When ordered Cd0.25Zn0.75Te (Amm2) is calculated with GGA-PBEsol, the volume is 29.4 Å³/atom.